According to DFT (LDA), La incorporated on the Ba sublattice in BaAlSi (P-6m2, #187) (1 in 8) has an electronic density of states near the Fermi level (within about 0.4 eV) of 0.486 states/eV per atom.